formula & space group & method & result \\
\hline
TiGeSi & Cmcm, orthorhombic & r2SCAN, from the optical spectrum & ħω_p (Drude) 3.05 eV \\
Zr5C3As2 & R-3m & r2SCAN meta-GGA & density 6.76 g/cm3; energy relative to competing phases 16 meV per atom; atomization energy per atom 6.82 eV atom⁻¹; DOS(EF) 0.39 per eV per atom \\